Computed values

the K + As system (two neutral atoms in free space) (lowest state found, classical two-body scattering using the repulsive portion of V(R), COM collision energy) was studied in scalar-relativistic PBE0 (remark: not checked against measurements), where its momentum-transfer cross section (at 100 eV) equals 3.90 Å², its momentum-transfer cross section (at 300 eV) equals 2.28 Å², its momentum-transfer cross section (at 1000 eV) equals 1.11 Å² and its momentum-transfer cross section (at 3000 eV) equals 0.543 Å². the gas-phase fragmentation of Al(NH3) into atomic aluminum and NH3 was studied in r2SCAN-D4//ωB97X-D3(BJ) (remark: not checked against measurements; a structure keeps a stray imaginary mode), where its bond dissociation energy at 0 K equals 0.56 eV.